Computed values

We ran HSE06 at r2SCAN's lattice on C<sub>i</sub> in AsGa (charge 0, Cs but nearly C2v symmetry, local vibrational mode: the 2nd highest of 2) (remark: the ground state's spin is unsure) and found that its harmonic frequency calculated in the 64-atom host supercell with one k-point is 710 1/cm.
When rutile TiO<sub>2</sub> with 1 Ti replaced by Be and 1 by W in a supercell of 16 formula units (space group P1, lowest-energy configuration sampled, fully relaxed at zero pressure, a ≤ b in the parent rutile frame) is calculated with GGA-PBEsol (remark: the same calculation in r2SCAN+rVV10 missed its lab check; the rutile cell is partly reconstructed; the rutile cell can't hold a distortion that may lower it; the cell is polar, so this may be a frozen ferroelectric's response; undoped rutile TiO2 comes out much too soft), the ω<sub>soft</sub> (E ∥ a) is 67 1/cm, the frequency of the b-polarised soft phonon is 77 1/cm, the wavenumber of the soft transverse optical phonon polarised along c is 61 1/cm, the Δε<sub>soft</sub>/ε<sub>ion</sub> along a is 0.10, the soft-mode fraction of the ionic dielectric tensor component ε<sub>ion</sub>,bb is 0.13 and the soft-mode fraction of the ionic dielectric tensor component ε<sub>ion</sub>,cc is 0.55.
When the reaction Cu(P(CH3)3)(Cp)* → Cu(cyclo[CCHCHCHCH])(P(CH3)3)* + H* on Al-terminated θ-CuAl2(001) precovered with 2.7 CH3CH(CH2)CH3 per nm² (slab cell with a surface area of 1.83 nm²) is calculated with harmonic transition-state theory on optB88-vdW//rev-vdW-DF2 (remark: the same calculation in rev-vdW-DF2 missed its lab check on clean surfaces' barriers; the barrier may be far too high, as the path may not begin at the reactant's lowest pose; the surface itself rearranges; the search may have missed a lower arrangement of the layer; may be too fast, as any rise to the separated fragments isn't counted), the log₁₀ of the reaction probability per gas-surface collision at 300 °C, without blocking by the layer is 0.0.
We ran harmonic transition-state theory on r2SCAN+rVV10//rev-vdW-DF2 on the reaction Ru(PF3)5* → Ru(PF3)4* + PF3* on Ru(0001) precovered with 1.9 PF3 per nm² (1.59 nm² cell) (remark: the same calculation in rev-vdW-DF2 missed its lab check on clean surfaces' barriers; the saddle is mainly another motion than the bond's breaking; may be too fast, as any rise to the separated fragments isn't counted; further bonds break past the saddle) and found that its log10(k<sub>1</sub>/s⁻¹), forward step, T = 200 °C is 10.7, its log10(k<sub>1</sub>/s⁻¹), forward step, T = 300 °C is 10.7 and its log10(k<sub>1</sub>/s⁻¹), forward step, T = 400 °C is 10.8.
When Fe<sub>Hf</sub> in HfO<sub>4</sub>Zr [Pc, monoclinic] (polar orthorhombic phase, Hf and Zr in alternate (001) planes, charge +1, spin 5/2, about C1 symmetry, nucleus: O with 1 Fe at 1.86 Å and 2 Zr at 2.10 to 2.25 Å, 1.86 Å from the atom with the most spin) is calculated with HSE06 hybrid DFT (remark: a lower, rearranged state exists), the PAW-sphere p spin population of the atom is 0.024 electrons.
When the (10-11) face of NTa [P-6m2, hexagonal] (WC structure, slab thickness 17.2 Å, relaxed in a 1×1 cell, interlayer spacing 1.59 Å at the cut, Ta and N terminations on opposite surfaces, Ta-terminated side, outermost Ta) is calculated with r2SCAN meta-GGA (remark: r2SCAN probably overstates the clean faces' magnetism), the out-of-plane displacement Δz from the bulk site (positive outward) is -0.06 Å, the magnitude of the lateral shift from the unrelaxed bulk position is 0.01 Å, the Bader effective charge Q is 1.34 e, the nearest Ta–N separation is 2.143 Å and the on-site magnetic moment m is 0.40 Bohr magnetons.
When the O primary knock-on atom (PKA) in GaInO<sub>4</sub>Zn (layered, Ga/Zn-ordered structure, axes b < a < c, bonded to 3 In and 1 Zn, 182-atom cell at 0 K, kicked about 3° off [001], 60° from pointing at a bonded neighbour, on a line that passes 1.7 Å from the Zn atom 4.1 Å ahead, one trajectory after a recoil of 14.3 eV) is calculated with r2SCAN molecular dynamics, the number of Ga lattice sites left unoccupied is 0.00, the number of In lattice sites left unoccupied is 0.00, the number of O lattice sites left unoccupied is 1, the number of Zn lattice sites left unoccupied is 0.00, the residual misplaced atom count (interstitial, shifted or anti-site) is 1 and the number of atoms that replaced another atom of the same element is 0.00.
We ran r2SCAN meta-GGA on (Be, Hf)-codoped GaN in the rocksalt structure (8.33% and 8.33% of cation sites, respectively) (zero external stress, random alloy modelled by one Ga<sub>40</sub>Be<sub>4</sub>Hf<sub>4</sub>N<sub>48</sub> SQS) (remark: the same calculation in r2SCAN+rVV10 missed its lab check) and found that its energy difference from the wurtzite phase, E − E<sub>wurtzite</sub> is 751.7 meV per formula unit.
When a Br atom (in Br2HOTi; bonded to Ti; one of 2 alike) of the adsorbed product of the step O-TiBr3* + H2O → O-TiBr2(OH)* + HBr (earlier: TiBr4 binds at O-H and loses Br as HBr) on surface-hydroxylated anatase TiO<sub>2</sub>(001) (4.7 OH_t/nm²) (adsorbed at an areal density of 0.78/nm²) is calculated with r2SCAN ΔSCF on r2SCAN+rVV10 geometries (remark: its lab check passed, but had no case like this; the real surface's full reconstruction is left out; the product may have lower forms), the Br 3d5/2 binding energy (referenced to the vacuum level of the adsorbate-free surface, calibrated to one measured line) is 74.27 eV.
We ran harmonic transition-state theory on RPBE//rev-vdW-DF2 on the reaction Ti(CH3)2Cp2* → Ti(cyclo[CCHCHCHCH])(CH3)2(Cp)* + H* on Si/Ti-terminated Ti5Si3(0001) (remark: the program warned about an electronic state; the barrier may be too low, as DFT didn't follow the whole path) and found that its log10(k<sub>1</sub>/s⁻¹), forward step, T = 200 °C is 5.8, its log10(k<sub>1</sub>/s⁻¹), forward step, T = 300 °C is 6.9, its log10(k<sub>1</sub>/s⁻¹), forward step, T = 400 °C is 7.8 and its log₁₀ of the surface reaction probability per collision from the gas phase at 300 °C is -10.0.
When interstitial O near the interface of amorphous HfO2 on amorphous InGaZnO4 (0.7 Å into the amorphous InGaZnO4 from interface 1, bonded to 1 In + 1 O at charge +1, bonded to 1 Ga + 1 In + 1 Zn at charge -2) is calculated with HSE06 hybrid DFT (remark: one site in one model), the net spin magnetic moment in charge state 0 is 0.00 Bohr magnetons, the shortest bond length of the O atom, to O, charge state 0 is 1.442 Å and the IAO atomic charge of O for the defect in charge state 0 is -0.44 e.
We ran B3LYP-D4/C-PCM on the intermediate in the aqueous oxidation of the Si-Si bond of Si(OH)3-Si(GeH3)3 (a cluster model of SiGe) by H2O2 (3 further explicit waters, etchant at 1 mol/L, multistep oxidation; at this point: adduct) and found that its interatomic distance r(Si-Si) for the bond to the departing group is 2.378 Å.
We ran r2SCAN meta-GGA on an O atom (bonded to 4 Zn; 3.58 Å from the defect) at an O vacancy holding one H (charge -1; as H on metal; the missing O was bonded to 4 Zn; nearest metals Zn at 1.7 Å, Zn at 1.8 Å, Zn at 1.9 Å, Zn at 2.1 Å and Zn at 3.2 Å) in amorphous In-Zn-O with In:Zn = 1:5 (remark: not checked against measurements; a learned potential made the glass; it may ionize in a larger cell; metals trap two of the electrons, and in HSE06 such forms are almost never as stable as charge +1; without the cell's charged background, about 0.2 eV higher per unit of positive charge; with the core hole its sign may differ) and found that its initial-state chemical shift of the O 1s binding energy from its mean in the defect-free film is -0.15 eV and its defect-induced initial-state shift in the O 1s binding energy of the same atom is -0.15 eV.
When a Cl atom (bonded to Hf; one of 2 alike) of intact adsorbed HfCl4 on NH<sub>2</sub>/H-terminated GaN(10-10) (one NH<sub>2</sub> on each top-layer Ga, one H on each top-layer N) (adsorbed at an areal density of 1.01/nm²) is calculated with HSE06 ΔSCF on r2SCAN+rVV10 geometries (remark: not checked against measurements), the Cl 2p3/2 core-electron binding energy shift (ΔCEBE) relative to Cl bound to Hf in an isolated HfCl<sub>4</sub> molecule is -3.63 eV.
We ran PBE0-D3(BJ)//ωB97X-D3(BJ) on the gas-phase dissociative electron attachment e⁻ + MgCp(CF3) → MgCp⁻ + CF3 (remark: not checked against measurements) and found that its thermochemical threshold E<sub>th</sub>(0 K) is 1.85 eV.
We ran r2SCAN on HSE06 geometries on the C<sub>Si</sub>–In<sub>Si</sub> complex in Si (charge 0, spin 1/2, about Cs symmetry, nucleus: Si with 4 Si at 2.34 to 2.36 Å, 2.34 Å from the atom with the most spin, mean of 2 alike) (remark: the cell is far too small for this state) and found that its net spin within the atom's Voronoi cell is 0.023 electrons.
When O<sub>i</sub> in MgO (trigonal D<sub>3d</sub> center with net charge 0) is calculated with PBEsol at r2SCAN's lattice, the O-O bond distance at the defect site is 1.421 Å.
We ran r2SCAN ΔSCF on r2SCAN+rVV10 geometries on a surface Zn atom (bonded to 3 O, and to O of the adsorbate; 1.4 Å below the adsorbate-free surface's top heavy atom) beside the adsorbed product of the step O-InEt2* + H2O → O-InEt(OH)* + C2H6 (earlier: InEt3 binds at O-H and loses Et as C2H6) on (0001) face of wurtzite-structure ZnO after hydroxylation, carrying 5.6 OH bridges per nm² (adsorbed at an areal density of 0.92/nm²) (remark: its lab check passed, but had no case like this; the slab has an unscreened polarization field; the product may have lower forms) and found that its Zn 2p3/2 final-state shift vs. the substrate line is 0.15 eV.
We ran rev-vdW-DF2 on the reaction Hf(CH3)2Cp2(g) + 3 H2(g) + 2 SiH4(g) → HfSi2(s) + 9/2 C2H4(g) + 3 CH4(g) (remark: this method missed its lab check, putting depositions too far uphill) and found that its E<sub>elec</sub>(products) − E<sub>elec</sub>(reactants) is -2.48 eV, its Δ<sub>r</sub>G at 200 °C, p<sub>i</sub> = 1 bar for every gas is -3.02 eV, its Δ<sub>r</sub>G at 300 °C, p<sub>i</sub> = 1 bar for every gas is -3.31 eV and its Δ<sub>r</sub>G at 400 °C, p<sub>i</sub> = 1 bar for every gas is -3.58 eV.
When the aqueous cleavage of the In-O bond of InF2(H2O)-OIn(OH)2(H2O) (a cluster model of In2O3) by water (3 further explicit waters, in pure water, hydrolysis) is calculated with LC-ωPBE-D3(BJ)/SMD//B3LYP-D4 (remark: this method missed its lab check; the metal has fewer neighbors than in many solids, so may react far more easily than its film; the metal may hold too few waters; ωB97M-V's barriers on metals are below measured ones; forms with a further bridge, which can be much lower, were left out), the Gibbs energy of activation at 25 °C taken as the largest increase from the reactants or any preceding minimum is 41.8 kJ mol⁻¹ and the log10 of the Eyring rate constant per bond (s⁻¹) in pure water at 25 °C is 5.5.
We ran rev-vdW-DF2 on a bilayer of GaSe-type In2SSe (S-In-In-Se from the bottom) in AbbA BaaB stacking (bottom-up stacking notation, uppercase anions) (remark: not checked against measurements) and found that its absolute VBM position (referenced to the vacuum above) is -5.887 eV and its E<sub>C</sub> − E<sub>vac</sub>,top is -4.792 eV.
When (111) cleavage with H occupying interstitial sites on the fracture plane in Rh [Fm-3m, cubic] (1 H per 2 primitive in-plane unit cells (planar density 8.0 × 10¹⁴ cm⁻²), electrically neutral cell, fracture plane between layers initially 2.19 Å apart) is calculated with r2SCAN+rVV10 on r2SCAN geometries (remark: not checked against measurements), the relaxed cleavage energy (sum over both faces) is 4.27 J m⁻².
We ran r2SCAN meta-GGA on non-polar orthorhombic (Pbcn) HfO2 with Y on 6.25% of the cation sites and Nb on 6.25% of the cation sites (clamped to the polar phase's (001) plane at 0% biaxial strain, in its own lowest orientation, one quasi-random Hf28Y2Nb2O64 cell) (remark: not checked against measurements) and found that its relative energy (polar Pca2_1 film = 0) is 37.3 meV per formula unit.
When the gas-phase dissociation MoCl5(py) → MoCl4(py) + Cl (py: pyridine) is calculated with B2GP-PLYP-D3(BJ)//ωB97X-D3(BJ) (remark: not checked against measurements), the bond dissociation energy D_0 is 2.03 eV.
We ran r2SCAN meta-GGA on near-interface oxygen vacancy in a-HfO<sub>2</sub>/a-SiO<sub>2</sub> (5.6 Å into the amorphous HfO2 from interface 2, total charge +1, reaction: H in the O vacancy → the vacancy + H on a nearby anion) (remark: one path at one site in one model; the products have a lower arrangement; not checked against measurements) and found that its reverse activation energy is 0.47 eV and its E<sub>FS</sub> − E<sub>IS</sub> is 2.67 eV.
We ran optB88-vdW on rev-vdW-DF2 geometries on an ordered monolayer of the thiol C11H24S (R-SH → RS* + ½ H2, R = undecyl) on pristine Ir(111) (3.93 molecules/nm², 1 per cell) (remark: not checked against measurements; a thicker slab probably binds a little more strongly) and found that its ΔE<sub>rxn</sub> per molecule (vs uncoated surface + gas, negative if favourable) is -2.96 eV.
When the Mg<sub>Si</sub>–Li<sub>i</sub> complex in α-quartz O<sub>2</sub>Si [P3<sub>2</sub>21, trigonal] (total magnetic moment 2 μB for q = +1 and 1 μB for q = 0) is calculated with HSE06 hybrid DFT (remark: the spin is unsure), the mass-weighted structural difference ΔQ = (Σ m<sub>i</sub> ΔR_i²)^½ between charge states +1 and 0 is 2.08 amu^½ Å and the ΔR<sub>max</sub> between charge states +1 and 0 is 0.17 Å.
When the recoil ejection of Br from the surface of initially bare Al(110), then modified (added Br: 8.9 per nm²) (kick along the outward normal to the Br atom, which has 1 Br-Al bond to the surface and is outermost, 0.90 nm² cell at 0 K) is calculated with r2SCAN molecular dynamics (remark: this method missed its lab check on differences between elements' cohesive energies; from the kinematics of one elastic head-on hit from behind, so not a sputtering threshold), the incident He ion energy E<sub>i</sub> at which T<sub>max</sub> reaches the recoil threshold is 14.5 eV, the incident Ne ion energy E<sub>i</sub> at which T<sub>max</sub> reaches the recoil threshold is 4.09 eV, the incident Ar ion energy E<sub>i</sub> at which T<sub>max</sub> reaches the recoil threshold is 2.97 eV, the incident Kr ion energy E<sub>i</sub> at which T<sub>max</sub> reaches the recoil threshold is 2.64 eV, the incident Xe ion energy E<sub>i</sub> at which T<sub>max</sub> reaches the recoil threshold is 2.80 eV and the lowest primary electron energy able to impart the threshold recoil is 88.4 keV.
When an ordered monolayer of the aminosilane C15H35NOSi (O-H* + R-SiMe2(NMe2) → O-SiMe2R* + HNMe2, R = 11-hydroxyundecyl) on hydroxyl-covered (0001) plane of α-phase Al<sub>2</sub>O<sub>3</sub> with 15.3 × 10¹⁴ bridging OH groups per cm² (2.04 molecules/nm², 2 per cell) is calculated with rev-vdW-DF2 (remark: not checked against measurements), the ΔE<sub>rxn</sub> per molecule (vs uncoated surface + gas, negative if favourable) is -1.14 eV and the area-normalised energy of reaction between the uncoated substrate and the vapour (negative when exothermic) is -2.3 eV/nm².
We ran LAK on r2SCAN geometries on a Ga atom (bonded to 5 O; 3.67 Å from the defect) at interstitial H (charge -1; as H on metal; nearest metals In at 1.7 Å, In at 3.0 Å, Ga at 3.1 Å, Ga at 3.3 Å and Ga at 3.6 Å) in amorphous multicomponent oxide with In, Ga and Zn cations in a mole ratio of 2:3:1 (remark: such values missed their lab check; a learned potential made the glass; usually not the lowest form at this charge; the sign means little, as η is near 1) and found that its NQCC C_Q for Ga-71 is 10.4 MHz.
We ran HSE06 hybrid DFT on Li on Ga's site next to Ti on Ga's site in beta-Ga2O3 [C2/m] (charge +2, spin 3/2, on the Ga site with 4 O at a mean 1.84 Å and the Ga site with 6 O at a mean 2.00 Å, about Cs symmetry, nucleus: O with 3 Ga at 1.86 to 1.99 Å, 4.9 Å from the atom with the most spin, mean of 2 alike) (remark: the ground state is unsure) and found that its ¹⁷O principal hyperfine coupling constant (smallest in magnitude) is -4.37 MHz, its intermediate-magnitude principal value of the ¹⁷O hyperfine tensor is -4.45 MHz, its largest-magnitude principal value of the ¹⁷O hyperfine tensor is -29.9 MHz and its core-polarisation term of the isotropic ¹⁷O HFCC is 7.15 MHz.
When a surface O atom (bonded to H and Hf, and to C of the adsorbate; 0.8 Å above the adsorbate-free surface's top heavy atom) beside intact adsorbed HCHO on amorphous HfO2 with 6.7 OH per nm² (coverage 0.84 per nm²) is calculated with PBEsol ΔSCF on r2SCAN+rVV10 geometries (remark: its lab check passed, but had no case like this; one small patch, and a learned potential made the glass; at best metastable, as a reacted form is lower; a bond of the surface opens), the O 1s binding energy (referenced to the vacuum level of the adsorbate-free surface, calibrated to one measured line) is 538.41 eV and the ΔE<sub>B</sub>(O 1s) relative to the substrate line is 3.90 eV.